Calculated properties

| Compound | Symmetry | Functional | Formation energy [eV atom⁻¹] |
|---|---|---|---|
| Ta4Au2CN | P-3m1 | r²SCAN | -0.55 |
| Cu2MnGeS4 | I-42m | r²SCAN | -0.60 |
| Ra2PtAmO6 | Fm-3m | r²SCAN | -2.35 |
| Ca4SbBr5 | C2/m | r²SCAN+rVV10 | -2.03 |
| Zr3Cu3Al2 | P63/mcm | r²SCAN | -0.31 |
| CsK3ZnBi2 | P63/mmc | r²SCAN+rVV10 | -0.49 |
| YPd2Au4 | I4/mmm | r²SCAN | -0.50 |
| La6CoNi2 | P21/c | r²SCAN | -0.11 |
| Tl3PaV2Se6 | C2/m | r²SCAN+rVV10 | -1.01 |
| SrCuInS3 | P21/m | r²SCAN | -1.20 |
| CaMgAl4 | F-43m | r²SCAN | -0.16 |
| Sr6SnO8 | Fm-3m | r²SCAN | -2.79 |